Relaxed structures from a DFT study of an N vacancy near the interface of Si3N4 on Si(111)

They can include metastable forms and reference structures, such as a clean host or a free molecule. Learned potentials proposed many of the starting structures, and made any amorphous part.

A periodic cell (H25N82Si172, charge -1), relaxed in HSE06:
279
Lattice="11.5491 0 0 0 13.3358 0 -0.9832 0.6514 26.3475" pbc="T T T"
Si 7.42 6.499 0.439
Si 1.605 3.387 0.513
Si 11.132 6.686 0.46
Si 3.602 6.923 0.563
Si 11.212 0.311 0.729
Si 5.273 3.598 0.691
Si 1.768 10.184 0.653
Si 5.677 10.196 0.687
Si 3.48 0.184 0.778
Si 9.298 10.227 0.919
Si 9.342 3.384 0.988
Si 7.478 0.18 1.143
Si 1.629 5.687 1.186
Si 11.297 8.997 1.243
Si 7.455 8.84 1.383
Si 3.668 9.098 1.45
Si 5.431 5.758 1.518
Si 1.56 12.393 1.498
Si 5.456 12.391 1.537
Si 3.483 2.381 1.572
Si 7.252 2.475 1.593
Si 9.312 5.662 1.584
Si 11.313 2.406 1.722
Si 9.418 12.412 1.796
Si 1.646 5.677 3.664
Si 11.296 8.992 3.695
Si 3.609 9.039 3.81
Si 7.42 8.961 3.788
Si 3.538 2.377 3.913
Si 7.363 2.407 3.931
Si 5.488 5.736 3.88
Si 9.327 5.698 3.923
Si 1.609 12.379 3.869
Si 5.463 12.387 3.88
Si 11.282 2.369 4.029
Si 9.403 12.372 4.076
Si 1.66 7.89 4.528
Si 3.542 4.608 4.629
Si 9.372 7.932 4.618
Si 7.398 11.225 4.598
Si 3.55 11.251 4.62
Si 1.649 1.243 4.744
Si 5.464 1.267 4.699
Si 9.303 1.288 4.739
Si 7.389 4.611 4.706
Si 11.29 4.617 4.655
Si 5.492 7.939 4.679
Si 11.306 11.178 4.671
Si 1.647 7.881 6.919
Si 5.483 1.26 7.047
Si 3.553 4.579 7.013
Si 7.404 4.594 7.047
Si 11.256 4.589 7.022
Si 5.471 7.926 7.033
Si 9.343 7.91 6.985
Si 3.568 11.242 6.968
Si 7.384 11.243 6.973
Si 11.283 11.221 7.004
Si 1.647 1.248 7.086
Si 9.303 1.258 7.083
Si 1.658 10.107 7.717
Si 9.319 10.137 7.724
Si 1.62 3.491 7.847
Si -0.275 6.803 7.781
Si 3.545 6.785 7.801
Si 7.394 6.817 7.791
Si 5.477 10.149 7.821
Si 3.579 13.443 7.793
Si 11.25 13.46 7.791
Si 5.493 3.483 7.852
Si 9.315 3.475 7.859
Si 7.375 13.456 7.853
Si 1.652 10.132 10.041
Si -0.277 6.781 10.137
Si 7.366 6.79 10.138
Si 9.313 10.127 10.053
Si 3.596 13.43 10.124
Si -0.296 13.466 10.141
Si 9.288 3.444 10.232
Si 1.603 3.499 10.221
Si 5.524 3.47 10.236
Si 3.525 6.75 10.169
Si 5.481 10.135 10.193
Si 7.365 13.449 10.241
Si 3.562 2.328 10.823
Si -0.288 9.043 10.757
Si 3.523 8.989 10.843
Si 1.657 12.348 10.847
Si 9.3 5.708 10.888
Si 7.43 9.002 10.902
Si 9.33 12.321 10.875
Si -0.323 2.341 10.99
Si 5.457 5.702 11.048
Si 1.609 5.714 11.105
Si 5.443 12.327 11.096
Si 7.395 2.3 11.169
Si 3.561 2.33 13.12
Si -0.289 9.072 13.056
Si 9.278 5.694 13.212
Si 3.453 9.016 13.155
Si 7.457 8.971 13.245
Si 9.316 12.292 13.201
Si 1.642 12.396 13.18
Si -0.361 2.368 13.357
Si 1.534 5.734 13.542
Si 5.407 5.727 13.46
Si 5.384 12.295 13.521
Si 7.392 2.231 13.66
Si -0.246 11.269 13.926
Si 1.638 1.296 13.977
Si 9.462 7.906 13.982
Si 5.412 8.082 14.004
Si 7.413 11.175 14.02
Si 3.487 4.459 14.092
Si -0.467 4.611 14.145
Si 7.39 4.579 14.097
Si 1.516 8.068 14.138
Si 9.444 1.021 14.245
Si 3.383 11.12 14.152
Si 5.292 1.196 14.329
H 7.599 11.058 15.493
H 7.557 4.732 15.588
N 5.345 8.734 15.613
N 1.919 1.415 15.683
N 3.541 3.833 15.691
N 9.938 8.057 15.67
N 0.118 11.374 15.655
N 1.155 8.659 15.802
N 3.034 10.607 15.837
N 9.776 13.725 15.864
N 4.745 1.212 16.045
H 9.697 9.006 15.952
H 6.126 8.451 16.2
Si 3.297 2.196 16.289
H 10.911 2.74 16.329
Si 1.344 10.29 16.333
H 1.465 0.789 16.353
Si 10.705 5.067 16.492
Si -0.074 7.677 16.514
N 0.454 6.113 16.575
Si 4.275 9.622 16.631
Si 10.868 12.525 16.701
N 7.319 1.93 16.854
N 10.466 3.41 16.94
Si 8.588 13.659 17.165
Si 5.917 1.028 17.309
Si 4.002 4.292 17.293
N 6.974 12.924 17.273
H 8.13 8.102 17.417
Si 6.998 3.416 17.54
H 2.128 5.678 17.546
N 9.473 5.848 17.492
H 3.182 7.686 17.493
N 5.656 4.29 17.551
H 3.498 12.411 17.588
N 5.209 10.555 17.723
N 9.58 12.056 17.67
H 8.754 5.225 17.835
N 3.637 8.541 17.787
N 0.612 13.132 17.768
N 3.204 2.805 17.885
N 3.025 5.501 18.03
N 0.975 10.48 18.044
Si 9.276 7.447 18.051
N 10.832 8.246 18.095
Si 6.611 11.466 18.083
H 0.305 0.632 18.256
Si 9.791 2.785 18.36
N 9.436 1.127 18.469
N 7.873 10.366 18.529
N 3.207 12.176 18.531
N 8.263 3.676 18.664
Si 1.527 12.003 18.735
N 5.108 1.393 18.999
Si 0.06 9.415 19.07
Si 9.232 11.289 19.11
Si 4.433 11.16 19.198
H 0.177 3.614 19.31
N 6.13 8.117 19.35
Si 4.438 8.4 19.286
Si 3.74 2.509 19.444
N -0.523 2.924 19.549
N 5.886 12.033 19.538
H 7.351 1.123 19.555
Si 7.411 9.206 19.632
Si 3.087 5.585 19.729
N 8.486 7.671 19.806
Si 8.716 0.702 19.946
H 1.572 1.89 19.943
N 10.338 10.241 20.019
N 3.699 7.145 20.136
Si 7.818 4.201 20.222
Si 5.57 13.573 20.169
N 4.059 4.141 20.251
N 6.597 5.4 20.259
N 4.11 9.813 20.271
N 8.573 12.363 20.318
Si 6.853 7 20.416
N 1.173 9.034 20.365
N 2.416 1.963 20.507
N 1.54 6.116 20.547
H 9.189 7.708 20.543
N 1.499 11.997 20.471
Si 2.196 7.709 20.82
N 9.301 4.545 20.962
Si 10.38 3.167 21.099
N 9.177 1.827 21.192
N 6.785 3.242 21.223
Si 5.498 4.402 21.196
N 7.262 9.89 21.181
N 4.352 12.984 21.273
Si 1.356 10.508 21.383
N 6.549 0.674 21.569
Si 2.758 12.526 21.628
Si 7.732 11.534 21.677
N 0.366 3.937 21.838
Si 10.201 10.136 21.78
Si 0.68 5.597 21.919
Si 7.607 1.957 21.973
Si 3.762 9.648 22.022
N 6.571 7.333 22.105
Si 2.069 1.962 22.219
N 2.746 10.944 22.343
N 2.711 8.273 22.376
Si 9.447 5.065 22.542
N -0.827 6.225 22.546
Si 6.63 8.958 22.506
N 0.137 10.468 22.528
N 9.102 11.19 22.603
Si 5.48 13.142 22.565
N 9.619 8.723 22.762
N 2.42 13.682 22.791
N 5.197 4.979 22.852
N 5.093 9.517 23.026
N 6.505 11.869 22.961
H 2.611 5.522 23.127
N 0.599 1.93 23.207
N 3.333 2.694 23.261
N 8.065 5.505 23.33
N 1.688 5.91 23.307
N 9.963 3.607 23.389
Si 6.469 6.109 23.363
Si 0.119 3.541 23.517
N 7.806 1.912 23.673
Si 10.48 7.505 23.655
Si 1.965 7.571 23.778
Si 8.898 9.939 23.781
Si 3.3 1.082 24.038
Si 4.4 3.856 23.994
Si 5.937 10.631 24.032
N 4.964 13.903 24.02
N 7.285 9.525 24.057
N 0.418 8.233 24.151
Si 0.171 9.968 24.176
Si 6.354 1.529 24.561
Si 9.125 2.672 24.58
Si 0.586 1.713 24.909
N 5.601 2.988 24.878
N 10.153 10.191 24.914
Si 8.351 5.711 25.006
H 3.895 7.998 24.973
H 1.999 11.224 24.964
N 6.727 6.452 25.14
N 9.675 6.886 25.131
N 0.63 3.491 25.186
H 6.288 3.662 25.21
N 2.957 7.67 25.175
H 4.934 12.226 25.184
H 3.374 5.573 25.311
N 1.112 10.851 25.271
H 10.116 11.122 25.307
N 5.054 11.226 25.35
N 2.159 0.997 25.394
N 10.348 1.474 25.355
N 3.881 4.7 25.382
N 8.552 4.042 25.59
H 7.652 13.316 25.603
H 8.108 11.265 25.832
N 7.066 0.762 25.863

A periodic cell (H25N82Si172, net moment 1 μB), relaxed in HSE06:
279
Lattice="11.5491 0 0 0 13.3358 0 -0.9832 0.6514 26.3475" pbc="T T T"
Si 1.603 3.39 0.506
Si 7.419 6.505 0.465
Si 11.131 6.685 0.479
Si 3.605 6.925 0.571
Si 11.212 0.312 0.729
Si 5.269 3.598 0.707
Si 1.775 10.184 0.654
Si 5.682 10.208 0.706
Si 3.478 0.185 0.773
Si 9.305 10.229 0.923
Si 9.337 3.388 1
Si 7.479 0.182 1.145
Si 1.633 5.686 1.189
Si 11.304 8.998 1.24
Si 7.461 8.843 1.386
Si 5.43 5.757 1.532
Si 3.675 9.1 1.452
Si 1.562 12.391 1.494
Si 5.454 12.399 1.55
Si 3.477 2.378 1.572
Si 7.25 2.474 1.601
Si 9.313 5.663 1.601
Si 11.314 2.408 1.72
Si 9.42 12.414 1.794
Si 1.656 5.666 3.664
Si 11.305 8.983 3.69
Si 3.619 9.029 3.81
Si 7.431 8.953 3.785
Si 3.544 2.364 3.911
Si 7.371 2.396 3.936
Si 5.495 5.725 3.888
Si 9.336 5.687 3.935
Si 1.618 12.368 3.865
Si 5.47 12.379 3.889
Si 11.292 2.358 4.026
Si 9.414 12.364 4.074
Si 1.669 7.881 4.521
Si 3.55 4.593 4.627
Si 9.383 7.923 4.614
Si 3.557 11.239 4.62
Si 7.41 11.214 4.59
Si 1.657 1.229 4.739
Si 5.471 1.258 4.7
Si 9.314 1.279 4.737
Si 7.399 4.6 4.709
Si 11.302 4.604 4.654
Si 5.505 7.93 4.674
Si 11.315 11.165 4.664
Si 1.66 7.866 6.91
Si 5.496 1.242 7.045
Si 3.567 4.558 7.006
Si 7.419 4.576 7.049
Si 11.273 4.568 7.019
Si 5.489 7.91 7.024
Si 9.358 7.893 6.977
Si -0.252 11.2 6.997
Si 3.58 11.22 6.968
Si 7.403 11.221 6.963
Si 1.662 1.226 7.08
Si 9.32 1.241 7.08
Si 1.669 10.087 7.72
Si 9.336 10.116 7.72
Si 1.637 3.467 7.838
Si 5.508 3.463 7.844
Si -0.26 6.783 7.766
Si 3.562 6.768 7.777
Si 7.412 6.801 7.782
Si 5.497 10.13 7.81
Si -0.283 13.437 7.78
Si 3.594 13.422 7.786
Si 7.392 13.432 7.835
Si 9.332 3.457 7.856
Si 1.669 10.105 10.047
Si 9.334 10.097 10.049
Si 3.551 6.73 10.136
Si -0.257 6.751 10.119
Si 7.387 6.769 10.128
Si -0.274 13.432 10.127
Si 3.618 13.401 10.115
Si 5.539 3.449 10.226
Si 9.317 3.423 10.231
Si 1.625 3.464 10.209
Si 5.507 10.111 10.179
Si 7.387 13.407 10.217
Si 3.586 2.297 10.813
Si -0.272 9.004 10.756
Si 3.552 8.964 10.822
Si 1.68 12.324 10.844
Si 9.318 5.69 10.883
Si 7.452 8.977 10.902
Si 9.353 12.29 10.864
Si -0.3 2.3 10.974
Si 5.477 5.683 11.024
Si 7.416 2.264 11.121
Si 1.64 5.688 11.059
Si 5.467 12.298 11.082
Si 3.593 2.295 13.109
Si -0.245 9.012 13.059
Si 3.512 8.984 13.131
Si 9.3 5.641 13.216
Si 9.354 12.235 13.189
Si 1.686 12.368 13.178
Si -0.324 2.297 13.337
Si 7.477 8.942 13.251
Si 5.437 5.701 13.431
Si 1.591 5.69 13.475
Si 5.418 12.242 13.504
Si 7.425 2.166 13.59
Si -0.196 11.214 13.899
Si 1.682 1.268 13.989
Si -0.401 4.55 14.045
Si 7.394 4.521 14.013
Si 9.475 7.861 13.973
Si 5.447 8.04 14.02
Si 7.448 11.142 14.03
Si 3.533 4.432 14.064
Si 1.591 8.013 14.091
Si 3.418 11.08 14.141
Si 9.49 0.95 14.248
Si 5.292 1.126 14.319
H 7.622 11.039 15.509
N 5.359 8.66 15.638
N 0.16 11.26 15.638
N 1.962 1.434 15.692
N 3.58 3.85 15.679
N 10.009 8.084 15.713
N 1.273 8.583 15.784
H 10.126 9.098 15.784
N 3.081 10.582 15.826
H 6.876 2.399 15.856
N 9.849 13.609 15.861
N 4.771 1.171 16.054
Si 3.349 2.219 16.288
H 10.852 2.681 16.329
Si 10.695 5 16.315
H 6.071 8.283 16.26
Si 1.419 10.229 16.337
H 1.535 0.787 16.359
N 0.487 5.977 16.579
Si 0.165 7.574 16.569
Si 4.326 9.612 16.64
Si -0.569 12.43 16.683
N 7.073 2.269 16.847
N 10.347 3.388 16.848
N 9.342 5.898 17.019
Si 8.779 13.397 17.217
Si 3.938 4.397 17.282
Si 9.368 7.573 17.345
N 7.061 13.018 17.287
Si 5.905 1.073 17.377
H 3.243 7.687 17.507
H 8.052 8.178 17.453
Si 6.859 3.742 17.638
N 5.572 4.673 17.569
H 8.771 5.35 17.649
H 1.978 5.628 17.604
H 3.516 12.416 17.576
N 5.244 10.598 17.693
N 9.691 11.977 17.709
N 0.673 13.098 17.733
N 3.653 8.566 17.803
N 3.269 2.852 17.874
N 2.907 5.526 18.049
N -0.645 8.212 18.011
N 1.001 10.455 18.035
Si 6.641 11.502 18.08
H 0.358 0.617 18.183
Si 9.687 2.822 18.301
N 9.344 1.154 18.417
N 3.233 12.183 18.521
N 7.879 10.383 18.556
N 8.205 3.791 18.673
Si 1.566 11.975 18.734
N 5.128 1.445 19.014
Si 0.067 9.378 19.059
H 0.111 3.648 19.198
Si 4.463 11.176 19.193
Si 9.247 11.251 19.168
Si 4.441 8.418 19.314
N 6.109 8.152 19.375
Si 3.737 2.568 19.46
N -0.601 2.98 19.466
N 5.894 12.094 19.498
H 7.323 1.135 19.558
Si 3.055 5.61 19.744
Si 7.435 9.194 19.68
Si 8.687 0.725 19.945
H 1.6 1.803 19.929
N 8.38 7.727 19.97
N 10.347 10.198 20.024
N 3.682 7.161 20.14
Si 5.573 13.602 20.185
N 4.051 4.173 20.263
Si 7.802 4.281 20.273
N 6.569 5.45 20.328
N 4.108 9.85 20.276
N 8.595 12.384 20.321
N 1.177 9.034 20.358
N 2.419 1.998 20.498
Si 6.847 7.057 20.481
N 1.503 11.999 20.459
N 1.523 6.135 20.564
H 9.159 7.726 20.613
Si 2.193 7.72 20.841
Si 10.371 3.212 21.045
N 9.298 4.585 20.978
N 9.166 1.868 21.158
N 6.774 3.272 21.231
Si 5.481 4.438 21.235
N 7.217 9.956 21.204
N 4.364 12.978 21.273
Si 1.353 10.511 21.382
N 6.547 0.704 21.571
Si 2.761 12.533 21.629
Si 7.743 11.553 21.709
N 0.341 3.942 21.817
Si 10.202 10.101 21.798
Si 0.667 5.605 21.932
Si 7.603 1.992 21.978
Si 3.762 9.681 22.038
Si 2.061 1.984 22.218
N 6.485 7.377 22.172
N 2.73 10.964 22.349
N 2.714 8.296 22.388
Si 6.608 9.002 22.535
N 0.142 10.449 22.527
Si 9.435 5.083 22.569
N -0.827 6.228 22.579
N 9.124 11.19 22.604
Si 5.487 13.164 22.576
N 9.614 8.724 22.799
N 2.419 13.704 22.772
N 5.176 4.994 22.884
N 6.54 11.927 23.003
H 2.62 5.537 23.112
N 5.083 9.596 23.053
N 0.589 1.939 23.199
N 3.322 2.712 23.26
N 8.044 5.532 23.34
N 1.695 5.916 23.305
N 9.947 3.63 23.412
Si 6.443 6.142 23.395
Si 0.097 3.544 23.509
N 7.803 1.927 23.674
Si 10.478 7.506 23.686
Si 1.968 7.576 23.788
Si 8.901 9.956 23.803
Si 3.29 1.097 24.032
Si 4.385 3.867 24.013
N 4.954 13.926 24.018
N 7.283 9.565 24.083
Si 5.948 10.684 24.062
N 0.421 8.235 24.17
Si 0.178 9.97 24.185
Si 6.349 1.543 24.566
Si 9.118 2.685 24.593
Si 0.58 1.721 24.905
N 5.593 2.998 24.889
N 10.164 10.212 24.927
Si 8.337 5.719 25.021
H 3.899 8.005 24.983
H 2.022 11.209 24.972
N 0.625 3.497 25.178
H 6.279 3.675 25.22
N 6.718 6.46 25.171
N 9.668 6.887 25.154
N 2.963 7.67 25.183
H 4.937 12.27 25.224
H 3.356 5.572 25.332
N 1.127 10.852 25.273
H 10.135 11.147 25.312
N 2.153 1.002 25.387
N 10.344 1.481 25.356
N 3.863 4.699 25.404
N 5.064 11.27 25.38
N 8.534 4.048 25.603
H 7.641 13.319 25.597
H 8.115 11.273 25.839
N 7.062 0.768 25.863
